Crystal & Case & Theory & Remark & Nearest-neighbour distance dNN of As (neighbour: Se), charge +3 [angstrom] & Nearest-neighbour distance dNN of As (neighbour: Cd), charge +1 [angstrom] & Nearest-neighbour distance dNN of As (neighbour: Se), charge 0 [angstrom] & Nearest-neighbour distance dNN of As (neighbour: Se), charge -1 [angstrom] \\
\hline
hexagonal CdSe & arsenic interstitial & DD-RSH-CAM & this charge state isn't settled & 2.45 & 2.47 & 2.38 & 2.38 \\